Compound & Symmetry & Case & Functional & Result \\
\hline
YAgS2 & C2 & (100) face, 10.0 Å slab & TASK & electron affinity χ 3.4 eV \\
SrRhGa & P4/nmm & (101) surface, 3.7 Å film & DFT-PBEsol & work function 3.2 eV \\